First-principles data

DFT-LDA predicts that tetragonal AgAlGeS4 (I-4, #82) (+2% uniaxial strain along [001]) has a volume of 21.2 A^3/atom.
DFT (r2SCAN) predicts that rhombohedral Ga3AsTe3 (R3m, #160) (at 1.5 GPa) (remark: doubtful: it relaxed to a cell whose proportions differ from the given one's by over 8%) has a volume of 28.5 A^3/atom.
DFT (r2SCAN) gives trigonal SrCaNI (P-3m1, #164) (P3m1 order with 50% unlike pairs) an E_form of -1.41 eV per atom.
r2SCAN+SOC predicts that tetragonal Hf3MoC4 (I4/mmm, #139) has a N(E) within ~0.2 eV of E_F of 0.334 states/eV per atom.
DFT (PBEsol) predicts that Heusler-type trimanganese silicide (+0.5% biaxial strain in the (001) plane) (remark: doubtful) has a local orbital moment on the most magnetic species of 0.012 μB, an energy difference ΔE with respect to the unstrained lattice of 0.429 meV/atom and a mean in-plane stress σ_∥ (positive = tensile) of 1.464 GPa.
DFT (r2SCAN) predicts that LiYbCd (P-6m2) has a N(E) within ~0.2 eV of E_F of 0.681 states/eV per atom.
DFT (PBEsol) predicts that MnFeCo20Pt2 (Amm2) (remark: doubtful: the cells may be in different spin or electronic states, so their differences needn't come from the stated change) has a net magnetic moment μ of 1.54 Bohr magnetons per atom.
DFT (r2SCAN) predicts that rhombohedral Co3Si2 (R-3m, #166) has a N(E) within ~0.2 eV of E_F of 0.583 states/eV per atom, a spin polarization near the Fermi level of -49.63 % and a largest atomic spin magnetic moment of 0.575 μB.
hybrid DFT (HSE06) gives orthorhombic CaAlNO (Pca21, #29) a theoretical minimum vertical band gap of 3.542 eV.
PET-MAD-S 1.6 (machine-learned potential) gives orthorhombic MoCoGe (Pnma, #62) (at 6 GPa) a volume of 12.8 A^3/atom.
hybrid DFT (HSE06) gives orthorhombic LaZn2GaAl (Imm2, #44) a theoretical band gap of 0.00 eV.
HSE12s predicts that monoclinic Sr2BiSbO4BrCl (Pm, #6) has a theoretical minimum vertical band gap of 4.798 eV.
PET-MAD-S 1.6 (machine-learned potential) predicts that rhombohedral ordered HgSe0.75Te0.25 (R3m, #160) has a bulk modulus K of 44 GPa.
PET-OMat-S (machine-learned potential) predicts that rhombohedral ordered Mg0.5Cd0.5In2Se4 (R3m, #160) (remark: without LO-TO splitting) has a top zone-centre optical mode of 251 1/cm.
hybrid DFT (HSE06) gives trigonal ordered Cd0.5Zn0.5BeS2 (P3m1, #156) an E_form of -0.89 eV per atom.
PBEsol+SOC predicts that RbFeGaF6 (P312) (+3.6% shear strain between [0001] and [1-100]) has a net magnetic moment μ of 0.44 Bohr magnetons per atom.